Calculated properties

* SnTiS2Se2, free-standing 2D crystal: PBE work function 5.95 eV